Computed values

[optPBE-vdW] monoclinic La8As3PSe4 [No. 5]: N(E) within ~0.4 eV of EF = 0.460 states/eV per atom